Q: What does HSE06 give for Sm₃ReO₈ (space group P2₁/c) (remark: 4f levels left out)?
A: The theoretical bandgap energy is 3.0 eV.

Task: estimate the r²SCAN result for NiPt₃Al₆ (space group P3m1).
Answer: theoretical bandgap energy 0.0 eV

Q: What does r2SCANh give for Mg2GeO4 (space group P4122)?
A: The theoretical bandgap energy is 5.6 eV.
Measurements on Mg2GeO4 (spinel, Fd-3m) find an optical gap of 5.1 eV (film, spectroscopic ellipsometry).

Task: estimate the r2SCAN+rVV10 result for elemental silver (Ag) (space group Pmm2) (spin polarization neglected).
Answer: theoretical bandgap energy 0.0 eV
As measured, Ag (phase not stated) has a band gap of 0 eV (a metal, no gap).

Q: What does r2SCANh give for Bi₃AlO₆ (space group P1)?
A: The theoretical bandgap energy is 3.9 eV.

Task: estimate the GW (G₀W₀@r2SCAN) result for CsRbCuAs (space group Pmn21) (start: r²SCAN).
Answer: theoretical bandgap energy 1.1 eV

Q: What does r²SCAN give for Ni₃Pb₂Sn (space group P3̄m1)?
A: The theoretical bandgap energy is 0.0 eV.

Q: What does HSE06 give for Mg2RuH6 (space group Fm-3m)?
A: The theoretical bandgap energy is 4.5 eV.

Task: estimate the r²SCAN result for Rb₁₇Sc₃In₁₆Hf₂O₄₀ (space group Pm).
Answer: theoretical bandgap energy 2.1 eV

Q: What does HSE06 give for ZnBe₃Te₄ (space group P4̄m2)?
A: The theoretical bandgap energy is 2.6 eV.

Q: What does HSE06 give for CdZn₂Sn₃N₆ (space group C2)?
A: The theoretical bandgap energy is 1.0 eV.

Task: estimate the HSE06 result for Sr₂Pb₅Cu₂S₈ (space group Cccm).
Answer: theoretical bandgap energy 1.6 eV

Q: What does r2SCAN+rVV10 give for Cs₂ZnSnS₄ (space group Fddd)?
A: The theoretical bandgap energy is 2.9 eV.

Q: What does HSE06 give for LiGdHg₂Cd₁₂S₁₆ (space group Cm)?
A: The theoretical bandgap energy is 2.1 eV.

Task: estimate the HSE06 result for InGaTe₂ (space group C2/c).
Answer: theoretical bandgap energy 0.9 eV

Task: estimate the HSE06 result for ZnAlBO₄ (space group Pnma).
Answer: theoretical bandgap energy 6.3 eV

Task: estimate the HSE06 result for cesium hydroxide (CsOH) (space group Cmc2₁).
Answer: theoretical bandgap energy 5.4 eV

Task: estimate the HSE06 result for Sc₃AsSe₃ (space group Pm3̄m).
Answer: theoretical bandgap energy 0.2 eV

Q: What does r²SCAN give for ScVSi (space group P4/nmm)?
A: The theoretical bandgap energy is 0.0 eV.

Task: estimate the HSE06 result for Tl₂Ti₂O₇ (space group Fd3̄m).
Answer: theoretical bandgap energy 0.6 eV

Task: estimate the HSE06 result for MnBe2P2 (space group P-4m2).
Answer: theoretical bandgap energy 1.6 eV

Q: What does HSE06 give for Cd₄AuAl(BF₄)₄F₁₂ (space group P1̄)?
A: The theoretical bandgap energy is 3.6 eV.

Task: estimate the HSE06 result for Mg₂BeAsBr₃ (space group P3̄m1).
Answer: theoretical bandgap energy 2.2 eV

Task: estimate the HSE06 result for Sr2CaHgMo4O16 (space group P-4).
Answer: theoretical bandgap energy 3.5 eV

Task: estimate the r2SCAN+rVV10 result for In₄As₃P (space group P4̄3m).
Answer: theoretical bandgap energy 0.3 eV

Task: estimate the r²SCAN result for Cs₄Nb₄Mo₃O₁₄ (space group P6̄).
Answer: theoretical bandgap energy 1.3 eV

Q: What does HSE06 give for Ca₇Zn₁₆GeSb₁₆ (space group Cm)?
A: The theoretical bandgap energy is 0.5 eV.

Q: What does LDA give for Zr5In7Ga5Sn3 (space group F222)?
A: The theoretical bandgap energy is 0.0 eV.

Task: estimate the HSEsol result for GdAg₄Cu₄In₃Ga₄Se₁₆ (space group P4̄).
Answer: theoretical bandgap energy 1.2 eV

Q: What does r²SCAN give for ThZnSi₂ (space group P3̄m1)?
A: The theoretical bandgap energy is 0.0 eV.

Q: What does r²SCAN give for Sr₁₀PbBi₄HfO₂₄ (space group P1̄)?
A: The theoretical bandgap energy is 1.6 eV.

Q: What does HSE06 give for NaBa₄SiS₄ (space group I4̄)?
A: The theoretical bandgap energy is 3.0 eV.